formula & space group & system & method & remark & result \\
\hline
PtNi3Si4 & P21/m & (010) surface, 8.5 Å film & r²SCAN+rVV10 & - & electron work function 4.85 eV \\
ordered WS1.75Te0.25 & Pm, no. 6 & point defect I_S (site 6 of 7), 1 in every 28 substituted & r²SCAN+D3(BJ) & - & a 5.561 Å; b-axis length 3.223 Å; lattice parameter c 12.90 Å; average distance from the dopant site to its 3 nearest neighbors 2.794 Å; per-atom volume change ΔV/V0 1.609 % \\
VMo & Fd-3m & (311) surface, 11.0 Å film & mBEEF & - & electron work function 3.73 eV \\
delafossite silver indium oxide & - & point defect Au_In, 1 in every 7 substituted & SCAN & - & net spin magnetisation per cell 2 μB; largest on-site spin moment 0.867 μB \\
β-silicon nitride & - & point defect Nb_Si, 16.7% Nb-doped & PBEsol & doubtful & net spin magnetisation per cell 0.250 μB \\
SrOs2O6 (strontium osmium oxide) & P-31m, no. 162 & (10-11)-oriented surface, 3.4 Å thick film & HSE06 & - & E_vac − E_VBM 4.83 eV \\
BiHO6Se2 & Cc, no. 9 & nanosheet, 1L & rVV10 & doubtful & E_vac − E_VBM 6.16 eV \\
Re-Pt-Fe compound Re3PtFe4 & Fmm2, no. 42 & - & HSE06 & - & DOS near EF (about ±0.4 eV) 0.605 states/eV per atom \\
Pt3S3Se2Te & P3m1, no. 156 & point defect Sb_S (site 1 of 3), 1 in every 12 substituted & r²SCAN+D3(BJ) & - & a 3.712 Å; lattice parameter c 15.33 Å; average distance from the dopant site to its 3 nearest neighbors 2.642 Å; per-atom volume change ΔV/V0 1.220 % \\
ordered MoSe0.5Te1.5 & P2/m, no. 10 & point defect As_Se, 1 in every 4 substituted & HSE06 & - & theoretical largest gap near EF 0.352 eV; theoretical energy of the lowest unoccupied state relative to the highest occupied state 0.000 eV \\
Ti5Se4 (titanium selenide) & I4/m, no. 87 & (110)-oriented surface, 13.6 Å thick film & r²SCAN & - & mean NN distance 2.583 Å; slab thickness d between the centres of the outermost atoms 11.34 Å; smallest interatomic separation 2.559 Å \\
ordered Ga0.2Al0.8P0.8As0.2 & Cm, no. 8 & - & HSE06 & - & smallest interatomic separation 2.364 Å \\
Pt-Ga compound Pt5Ga3 & Pbam, no. 55 & - & r²SCAN & - & Debye temperature (elastic) 237.7 K \\
Ta3W2N5 (tantalum tungsten nitride) & Amm2, no. 38 & point defect Ta_W⁰ (site 1 of 2), 50-atom simulation cell, with respect to the elemental phases & r²SCAN & - & E_f -2.39 eV \\
Pd5Sn7 & I4mm & neutral O interstitial, 36-atom cell & HSE06 & - & DOS near EF (about ±0.4 eV) 0.280 states/eV per atom \\
Ba4GeP & P4/mmm & neutral Ba vacancy, 24-atom cell & r²SCAN+SOC & doubtful: the average over energy may be far from the value at the Fermi level itself, and can even change the other way & DOS near EF (about ±0.4 eV) 0.490 states/eV per atom \\